DFT results

## a-InGaZnO4 at a low density of 5.24 g/cm³, Ga atom (bonded to 4 O; 3.50 Å from the defect) at an O vacancy holding two H (charge +2; as one H on metal and a hydroxyl; the missing O was bonded to 1 In, 1 Ga and 1 Zn; nearest metals Ga at 1.6 Å, Zn at 2.0 Å, Zn at 3.0 Å, In at 3.0 Å and In at 3.6 Å)
HSE06 on r²SCAN geometries results
remark: such values missed their lab check; a learned potential made the glass
⁷¹Ga quadrupole coupling constant (C_Q): 9.4 MHz